According to PBE+U, Ni₆NdLiO₈ in Pmm2, #25 has a ΔE_f of -1.3 eV atom⁻¹.
At the SevenNet-l3i5+D3(BJ) (machine-learned potential) level, NbTaLi₂O₆ in R3̄, #148 shows a ΔE_f of -2.6 eV atom⁻¹.
At the PBE level, TiYSi in P4/nmm, #129 (remark: doubtful: it includes the strain energy of another functional's geometry) shows a ΔE_f of -0.7 eV atom⁻¹.
According to PBE, AlCuTe₂ in R3̄m, #166 has a ΔE_f of -0.1 eV atom⁻¹.
According to PBE, In₆PSb₅ in P4̄m2, #115 has a ΔE_f of -0.1 eV atom⁻¹.
According to LAK, AlLaO₃ in Imma, #74 (remark: doubtful: it includes the strain energy of another functional's geometry) has a ΔE_f of -3.7 eV atom⁻¹. Experimentally, AlLaO3 (perovskite, R-3c) has a formation enthalpy of -1801.6 kJ/mol (298 K).
According to SevenNet-0 (machine-learned potential), Cu₃ZnMg₂ in R3̄m, #166 has a ΔE_f of -0.2 eV atom⁻¹.
According to PBEsol, Zn2GeO4 in I-42d has a ΔE_f of -1.6 eV atom⁻¹.
According to r²SCAN, WHf₂SiO₈ in I4̄m2, #119 (remark: doubtful: it includes the strain energy of another functional's geometry) has a ΔE_f of -3.0 eV atom⁻¹.
According to PBE, MoSiC₂ in P6₃mc, #186 has a ΔE_f of 0.3 eV atom⁻¹.
At the PBE level, SnAgKF₆ in F4̄3m, #216 shows a ΔE_f of -2.3 eV atom⁻¹.
According to r²SCAN, cubic perovskite HfPbO₃ (remark: doubtful: it includes the strain energy of another functional's geometry) has a ΔE_f of -2.7 eV atom⁻¹.
At the PBEsol level, CaZrPd2Pb in Cmmm shows a ΔE_f of -0.6 eV atom⁻¹.
At the PBE level, Zn₂SSe in P3m1, #156 (ordering with P3m1 symmetry, 12% of pairs unlike) shows a ΔE_f of -0.7 eV atom⁻¹.
According to PBE+D3(BJ), P₂Te₃ in Pnma, #62 has a ΔE_f of 0.2 eV atom⁻¹.
At the PBEsol level, LiAlMn4Se8 in F-43m (remark: not the ground state) shows a ΔE_f of -0.5 eV atom⁻¹.
According to PET-OMat-S (machine-learned potential), C16 FeZr₂ has a ΔE_f of -0.1 eV atom⁻¹.
According to PBEsol, WTaTi₂N₄ in P3m1, #156 has a ΔE_f of -1.3 eV atom⁻¹.
At the PBE+U level, Cu₉GdMg₂ in P6₃/mmc, #194 shows a ΔE_f of -0.2 eV atom⁻¹.
According to PET-OMat-S (machine-learned potential), Nb3TaC4 in R-3m has a ΔE_f of -0.6 eV atom⁻¹.
At the PBEsol level, MoTiHf₂N₄ in P4mm, #99 (remark: doubtful: it includes the strain energy of another functional's geometry) shows a ΔE_f of -1.5 eV atom⁻¹.
According to PET-OMat-S (machine-learned potential), HgMgSeTe in Pmm2, #25 has a ΔE_f of -0.6 eV atom⁻¹.
At the PET-OMat-S (machine-learned potential) level, ZrHf₂Si₂N₅ in I4/mmm, #139 shows a ΔE_f of -0.9 eV atom⁻¹.
At the PBEsol level, Zr₂CaSrO₆ in P4/mmm, #123 shows a ΔE_f of -3.3 eV atom⁻¹.
At the LDA level, γ-MgH₂ in Pbcn, #60 (relaxed from the Pbcn phase) (remark: doubtful: it includes the strain energy of another functional's geometry) shows a ΔE_f of -0.3 eV atom⁻¹. As measured, MgH2 (TiO2 type, P42/mnm) has a formation enthalpy of -17.79 kcal/mol.
According to PBE+U, FeCsSe₂O₈ in P321, #150 has a ΔE_f of -1.4 eV atom⁻¹.
At the SevenNet-l3i5 (machine-learned potential) level, Si₅C₃Ge₂ in P3m1, #156 shows a ΔE_f of 0.1 eV atom⁻¹.
According to r²SCAN, VGaMg₂P₄ in I4̄, #82 has a ΔE_f of -0.4 eV atom⁻¹.
At the PBEsol level, TlAsI₄ in Cmmm, #65 shows a ΔE_f of -0.5 eV atom⁻¹.
According to PBEsol, Ge3S2Se in P-3m1 has a ΔE_f of -0.3 eV atom⁻¹.
According to PET-OMAD-S (machine-learned potential), SnHgNAs in P3m1, #156 has a ΔE_f of 0.4 eV atom⁻¹.
According to PBE, Ga₂TlLa₃In₃ in P6̄, #174 has a ΔE_f of -0.5 eV atom⁻¹.